Calculated properties

* BaNi₂Ir intermetallic in No. 160: r2SCAN daylight through a 10 nm film 26 %
* magnesium iridium silicide Mg₂IrSi in No. 194: r2SCAN daylight through a 10 nm film 30 %
* yttrium tin carbide Y₂SnC in No. 166: r2SCAN daylight through a 10 nm film 33 %
* Ba₂PtSbN in No. 123: r²SCAN+rVV10 daylight through a 10 nm film 47 %
* bismuth aluminum sulfide BiAlS₂ in No. 156: r²SCAN+rVV10 daylight through a 10 nm film 41 %
* Ba₂PtGa₃ intermetallic in No. 69: r2SCAN daylight through a 10 nm film 42 %
* lithium strontium platinum nitride LiSr₂PtN₂ in No. 47: r2SCAN daylight through a 10 nm film 64 %
* gold hafnium nitride AuHfN in No. 139: r2SCAN daylight through a 10 nm film 45 %